Relaxed structures from a DFT study of Ca on Hf's site next to Zr on Hf's site in HfO2 (P21/c)

They can include metastable forms, forms that only their symmetry keeps from distorting, and reference structures, such as a clean host or a free molecule. Many lattices were held, and may come from another functional. Learned potentials proposed many of the starting structures, and made any amorphous part.

A supercell with the defect (1 Ca, 46 Hf, 96 O and 1 Zr atoms, charge -1, net moment 1 μB), relaxed in HSE06:
144
Lattice="-4.2489 10.3633 -5.2169 4.2489 10.3633 5.2169 11.0918 -5.1816 -5.2374" pbc="T T T"
Ca 7.736 5.348 -8.932
O 6.066 6.584 -7.858
O 6.56 3.745 -7.693
O 6.68 9.052 -7.731
O 8.479 0.868 -7.046
O 3.339 6.018 -7.023
O 8.475 11.251 -7.041
O 8.507 6.06 -6.889
Hf 5.105 4.971 -6.77
Hf 5.091 10.14 -6.767
Hf 7.293 2.365 -6.32
Hf 7.287 7.539 -6.313
Hf 2.217 7.551 -6.327
O 8.999 -1.701 -6.035
O 3.908 3.457 -6.025
O 9.022 3.45 -6.048
O -1.209 8.626 -6.033
O 3.921 8.626 -6.04
O 9.019 8.655 -6.026
O 10.778 -3.859 -5.431
O 10.844 1.264 -5.356
O 0.646 6.405 -5.358
O 5.737 1.255 -5.344
O 5.727 6.427 -5.298
O 10.87 6.465 -5.299
O 0.637 11.599 -5.342
O 5.727 11.618 -5.345
O 10.849 11.585 -5.347
O 6.224 3.926 -5.105
O 1.123 9.083 -5.131
O 6.204 9.113 -5.116
O -2.153 12.204 -4.454
O 8.041 1.724 -4.414
O 2.92 6.909 -4.418
O 8.016 6.944 -4.375
O 2.925 12.089 -4.423
O 8.033 12.082 -4.429
Hf 4.661 2.807 -4.152
Hf 9.753 2.81 -4.151
Hf -0.405 7.862 -4.228
Hf 4.649 13.164 -4.155
Hf 9.76 13.174 -4.157
Hf 9.793 -2.415 -4.143
Hf 4.647 7.987 -4.142
Hf 9.749 7.998 -4.138
Zr -0.49 13.179 -4.142
Hf 6.884 0.205 -3.7
Hf 11.974 0.216 -3.705
Hf 1.785 5.37 -3.689
Hf 6.864 5.405 -3.7
Hf 11.994 5.408 -3.684
Hf 1.736 10.597 -3.706
Hf 6.865 10.581 -3.708
Hf 11.977 10.571 -3.711
Hf 6.874 15.758 -3.706
O 8.6 -0.876 -3.424
O 3.502 4.326 -3.428
O 8.596 4.334 -3.442
O -1.254 9.509 -3.377
O 3.449 9.49 -3.424
O 8.584 9.506 -3.42
O 3.476 14.678 -3.434
O 8.579 14.683 -3.437
O 5.31 1.329 -2.733
O 10.41 1.34 -2.742
O 0.214 6.508 -2.732
O 5.302 6.527 -2.715
O 10.405 6.518 -2.725
O 10.411 11.65 -2.75
O 0.21 11.724 -2.68
O 5.299 11.693 -2.741
O 5.299 16.879 -2.738
O 5.789 -1.344 -2.515
O 0.671 3.847 -2.501
O 5.792 3.844 -2.508
O 10.884 3.848 -2.512
O 5.77 9.029 -2.511
O 10.895 9.022 -2.511
O 0.637 9.058 -2.509
O 0.683 14.245 -2.473
O 5.778 14.198 -2.513
O 2.504 0.854 -1.81
O 7.61 0.853 -1.81
O 7.594 6.032 -1.793
O 2.507 6.055 -1.807
O 12.715 6.056 -1.822
O 2.499 11.237 -1.818
O 7.604 11.226 -1.814
O 2.501 16.404 -1.802
Hf 4.215 15.314 -1.557
Hf 4.22 -0.225 -1.538
Hf -0.904 4.949 -1.522
Hf 4.24 4.971 -1.527
Hf 9.327 4.97 -1.539
Hf 4.209 10.155 -1.545
Hf 9.331 10.151 -1.543
Hf -0.906 15.329 -1.517
Hf -0.918 10.216 -1.412
Hf 1.336 2.367 -1.064
Hf 6.438 2.372 -1.096
Hf 11.544 2.382 -1.097
Hf 1.323 7.533 -1.066
Hf 6.435 7.559 -1.088
Hf 11.552 7.56 -1.088
Hf 6.449 12.741 -1.091
Hf 1.332 12.755 -1.077
Hf 1.287 17.935 -1.098
O 3.064 3.487 -0.858
O 8.165 3.441 -0.832
O 13.207 3.495 -0.814
O 8.155 8.634 -0.822
O 3.016 8.658 -0.812
O 3.06 13.814 -0.815
O 4.864 6.448 -0.108
O 9.977 6.438 -0.126
O 4.88 11.618 -0.133
O 0.171 19.37 0.006
O 0.234 3.948 0.111
O 5.379 3.943 0.093
O 10.448 3.931 0.101
O 0.234 9.121 0.129
O 5.34 9.111 0.09
O 10.456 9.111 0.097
O 0.245 14.277 0.127
O 5.361 14.28 0.106
O 2.057 6.915 0.791
O 7.17 6.914 0.803
O 12.277 6.915 0.797
O 2.087 12.079 0.802
O 7.184 12.09 0.798
O 2.054 17.295 0.812
Hf 3.785 8.002 1.075
Hf 8.898 7.984 1.067
Hf 3.801 13.164 1.082
Hf 5.998 5.402 1.53
Hf 6.008 10.58 1.514
O 2.628 4.373 1.798
O 2.607 9.49 1.815
O 7.733 9.496 1.79
O 2.619 14.678 1.795
O 4.435 6.54 2.496
O 4.456 11.69 2.465
O 4.933 9.038 2.683
Hf 3.362 10.151 3.707
